DFT results

## WTaSi₂ [P-6m2]
PBEsol results
formation energy: -0.24 eV per atom

## LuInOS [Cmme]
WC results
remark: doubtful: it includes the strain energy of another functional's geometry
formation energy: -1.89 eV per atom

## Mn2CuSi [P4/mmm]
RPA@PBEsol results
remark: doubtful: it includes the strain energy of another functional's geometry
formation energy: -0.11 eV per atom

## Mg₄NiCu [I422]
PBEsol results
formation energy: -0.12 eV per atom

## Ca2CdCuGa6 [C222]
rev-vdW-DF2 results
remark: doubtful: it includes the strain energy of another functional's geometry
formation energy: -0.36 eV per atom

## Cu₂SiSe₂Te [Imm2]
HSE06 results
remark: doubtful: it includes the strain energy of another functional's geometry
formation energy: -0.35 eV per atom

## AuScS₂ [R-3m]
HSE06 results
formation energy: -1.38 eV per atom

## HfZn₃ [P6₃/mmc]
BLYP results
remark: doubtful: it includes the strain energy of another functional's geometry
formation energy: -0.21 eV per atom

## Ti₂IClBr₄ [Pm]
LDA results
remark: doubtful: it includes the strain energy of another functional's geometry
formation energy: -1.54 eV per atom

## AlGa2NO7 [Cm]
optB88-vdW results
remark: doubtful: it includes the strain energy of another functional's geometry
formation energy: -1.72 eV per atom

## CaY2P [R-3m]
PBEsol results
formation energy: -0.77 eV per atom

## Cu₆AuAl [P-6m2]
PET-OMAD-S (machine-learned potential) results
formation energy: -0.10 eV per atom